First-principles data

Task: estimate the r²SCAN+rVV10 with HSE06 band edges result for P42/nmc HfO2(001) on P-4m2 AlGaAs2(001) [zincblende (100)].
Answer: hole barrier from HfO2 into AlGaAs2 -4.37 eV and electron barrier from AlGaAs2 into HfO2 0.18 eV

Task: estimate the r²SCAN+rVV10 with HSE06 band edges result for InGaN2(010) (Pmc21) [wurtzite (10-10)] with a GeO2(10-10) (P3121) overlayer.
Answer: hole barrier from GeO2 into InGaN2 -2.39 eV and electron barrier from InGaN2 into GeO2 1.44 eV

Task: estimate the r²SCAN+rVV10 with HSE06 band edges result for TbNiSb(100) (F-43m) with a Ge(100) (Fd-3m) overlayer (remark: 4f levels left out).
Answer: hole barrier from Ge into TbNiSb 0.17 eV and electron barrier from TbNiSb into Ge 0.40 eV

Task: estimate the r²SCAN+rVV10 with HSE06 band edges result for PbF2(111) (Fm-3m) with a MoS2(0001) (P63/mmc) overlayer.
Answer: hole barrier from MoS2 into PbF2 1.78 eV

Task: estimate the r²SCAN+rVV10 with HSE06 band edges result for InGaAs2(001) (P-4m2) [zincblende (100)] with a SrTiN2(001) (P4/nmm) overlayer.
Answer: hole barrier from SrTiN2 into InGaAs2 0.32 eV and electron barrier from InGaAs2 into SrTiN2 1.68 eV

Task: estimate the r²SCAN+rVV10 with HSE06 band edges result for F-43m ZnS(110) on P212121 KAs(001).
Answer: hole barrier from ZnS into KAs -2.74 eV and electron barrier from KAs into ZnS -0.68 eV

Task: estimate the r²SCAN+rVV10 with HSE06 band edges result for GaP(110) (F-43m) with a GeTe(100) (Fm-3m) overlayer.
Answer: hole barrier from GeTe into GaP 1.06 eV and electron barrier from GaP into GeTe -0.87 eV

Task: estimate the r²SCAN+rVV10 with HSE06 band edges result for F-43m GaAs(100) on Fm-3m NiO(100).
Answer: hole barrier from GaAs into NiO 1.84 eV and electron barrier from NiO into GaAs -1.48 eV

Task: estimate the r²SCAN+rVV10 with HSE06 band edges result for GaAs(111)B (F-43m) with a La2O3(0001) (P-3m1) overlayer.
Answer: hole barrier from La2O3 into GaAs -2.29 eV and electron barrier from GaAs into La2O3 1.68 eV

Q: What does r²SCAN+rVV10 with HSE06 band edges give for C2/m As2Te3(201) on Fm-3m LiCl(100)?
A: The hole barrier from As2Te3 into LiCl is 2.96 eV and the electron barrier from LiCl into As2Te3 is -4.27 eV.

Q: What does r²SCAN+rVV10 with dielectric-dependent hybrid r²SCAN band edges give for I-42d ZnGeAs2(100) on P-4m2 AlInAs2(001) [zincblende (100)], fit 3 (remark: not checked against measurements)?
A: The hole barrier from ZnGeAs2 into AlInAs2 is 0.41 eV and the electron barrier from AlInAs2 into ZnGeAs2 is -0.20 eV.

Q: What does r²SCAN+rVV10 with HSE06 band edges give for P-3m1 SrMg2Bi2(10-11) on P-3m1 Sm2O2Se(01-11) (remark: 4f levels left out)?
A: The hole barrier from SrMg2Bi2 into Sm2O2Se is 1.92 eV and the electron barrier from Sm2O2Se into SrMg2Bi2 is -0.48 eV.

Q: What does r²SCAN+rVV10 with HSE06 band edges give for MgSiN2(010) (Pna21) with a HfO2(100) (Pca21) overlayer?
A: The hole barrier from HfO2 into MgSiN2 is -1.15 eV and the electron barrier from MgSiN2 into HfO2 is -0.70 eV.

Q: What does r²SCAN+rVV10 with HSE06 band edges give for MnS(100) (Fm-3m) with a Zr3GeO8(001) (I-42m) overlayer?
A: The hole barrier from Zr3GeO8 into MnS is -3.12 eV and the electron barrier from MnS into Zr3GeO8 is -0.23 eV.

Task: estimate the r²SCAN+rVV10 with HSE06 band edges result for CdSe(110) (F-43m) with a GaSb(110) (F-43m) overlayer.
Answer: hole barrier from GaSb into CdSe 1.42 eV and electron barrier from CdSe into GaSb 0.65 eV

Q: What does r²SCAN+rVV10 with HSE06 band edges give for Cmcm AgCuS(010) on I-42d AgInS2(110)?
A: The hole barrier from AgCuS into AgInS2 is 0.75 eV and the electron barrier from AgInS2 into AgCuS is 0.42 eV.

Task: estimate the r²SCAN+rVV10 with HSE06 band edges result for MgV2O6(001) (C2/m) with a Te(10-10) (P3121) overlayer.
Answer: hole barrier from Te into MgV2O6 3.20 eV and electron barrier from MgV2O6 into Te -0.37 eV

Q: What does r²SCAN+rVV10 with HSE06 band edges give for InGaZnO4(11-20) (R3m) with an Ag4SiO4(110) (P42/n) overlayer?
A: The hole barrier from Ag4SiO4 into InGaZnO4 is 0.90 eV and the electron barrier from InGaZnO4 into Ag4SiO4 is -0.29 eV.

Task: estimate the r²SCAN+rVV10 with HSE06 band edges result for R-3 MgTiO3(0001) on P63mc CdSe(0001)A.
Answer: hole barrier from MgTiO3 into CdSe -2.86 eV and electron barrier from CdSe into MgTiO3 0.95 eV

Q: What does r²SCAN+rVV10 with HSE06 band edges give for Ag2BaSnSe4(001) (I222) with a Ba2OTe(001) (P4/nmm) overlayer?
A: The hole barrier from Ba2OTe into Ag2BaSnSe4 is -0.71 eV and the electron barrier from Ag2BaSnSe4 into Ba2OTe is 0.84 eV.

Q: What does r²SCAN+rVV10 with HSE06 band edges give for WSe2(0001) (P63/mmc) with a GaN(0001)A (P63mc) overlayer?
A: The hole barrier from GaN into WSe2 is -0.40 eV and the electron barrier from WSe2 into GaN is 1.38 eV.

Q: What does r²SCAN+rVV10 with HSE06 band edges give for ZrO2(110) (Fm-3m) with a KTaO3(110) (Pm-3m) overlayer?
A: The hole barrier from KTaO3 into ZrO2 is -0.61 eV and the electron barrier from ZrO2 into KTaO3 is -2.17 eV.

Q: What does r²SCAN+rVV10 with HSE06 band edges give for ZrSiO4(110) (I41/amd) with a KZnF3(100) (Pm-3m) overlayer?
A: The hole barrier from KZnF3 into ZrSiO4 is -0.41 eV and the electron barrier from ZrSiO4 into KZnF3 is -0.52 eV.

Task: estimate the HSE06 result for ZnGeAs2(100) (I-42d) with a MgGeAs2(100) (I-42d) overlayer, fit 2 (remark: not checked against measurements).
Answer: hole barrier from MgGeAs2 into ZnGeAs2 -0.38 eV and electron barrier from ZnGeAs2 into MgGeAs2 0.10 eV

Task: estimate the r²SCAN+rVV10 with HSE06 band edges result for GeSe(100) (Pnma) with an AlF3(01-12) (R-3c) overlayer.
Answer: hole barrier from AlF3 into GeSe -8.71 eV and electron barrier from GeSe into AlF3 0.71 eV

Q: What does r²SCAN+rVV10 with HSE06 band edges give for InAs(110) (F-43m) with a BaMg2Sb2(0001) (P-3m1) overlayer?
A: The hole barrier from BaMg2Sb2 into InAs is -0.01 eV and the electron barrier from InAs into BaMg2Sb2 is 0.87 eV.

Q: What does r²SCAN+rVV10 give for I-42d AgInS2(101) on I-42d CuGaSe2(101), fit 2 (remark: not checked against measurements)?
A: The hole barrier from AgInS2 into CuGaSe2 is -0.75 eV and the electron barrier from CuGaSe2 into AgInS2 is -0.53 eV.

Q: What does r²SCAN+rVV10 give for AlGaAs2(112) (P-4m2) [zincblende (110)] with a Ge(110) (Fd-3m) overlayer, fit 2 (remark: not checked against measurements)?
A: The hole barrier from Ge into AlGaAs2 is 0.84 eV and the electron barrier from AlGaAs2 into Ge is -0.17 eV.

Task: estimate the r²SCAN+rVV10 with HSE06 band edges result for CuBSe2(101) (I-42d) with a MgGeP2(100) (I-42d) overlayer.
Answer: hole barrier from MgGeP2 into CuBSe2 0.02 eV and electron barrier from CuBSe2 into MgGeP2 -0.24 eV

Q: What does r²SCAN+rVV10 with HSE06 band edges give for RaF2(110) (Fm-3m) with a BaHI(001) (P4/nmm) overlayer?
A: The hole barrier from BaHI into RaF2 is 1.61 eV and the electron barrier from RaF2 into BaHI is -2.70 eV.

Q: What does r²SCAN+rVV10 with HSE06 band edges give for I-42d ZnSnSb2(101) on I-42d CdSnAs2(101), fit 2 (remark: not checked against measurements)?
A: The hole barrier from ZnSnSb2 into CdSnAs2 is 0.52 eV and the electron barrier from CdSnAs2 into ZnSnSb2 is 0.69 eV.

Q: What does r²SCAN+rVV10 with HSE06 band edges give for TeO2(100) (P41212) with a BaSi2O5(100) (Pnma) overlayer?
A: The hole barrier from BaSi2O5 into TeO2 is -0.83 eV and the electron barrier from TeO2 into BaSi2O5 is 1.73 eV.